Simulation summary

Q: What does DFT (PBEsol) give for CaPdMg6 in P4/mmm?
A: The V/N is 25 Å³ per atom.